{"compound": "reduced-density amorphous InGaZnO₄ (ρ = 5.53 g cm⁻³)", "system": "H atom (of a hydroxyl; nearest O at 0.988 and 1.81 Å; its O has In at 2.06 Å (which has 5 O), In at 2.10 Å (6 O)) at interstitial H (charge +1; as a hydroxyl; nearest metals In at 2.6 Å, In at 2.6 Å, Ga at 2.8 Å, Zn at 3.1 Å and In at 3.1 Å)", "method": "r2SCAN meta-GGA", "remark": "such values missed their lab check, which had only other elements; a learned potential made the glass; includes a lasting rearrangement of the glass", "quadrupolar coupling C_Q(²H) [MHz]": 0.224, "quadrupolar asymmetry parameter ηQ": 0.07}